We ran PET-MAD-S 1.6 (machine-learned potential) on ordered Cd0.25Zn0.75Se0.5Te0.5 (Pm, No. 6) ((010) biaxial strain, ε = -1.2%) and found that its volume per atom is 26.7 Å³/atom.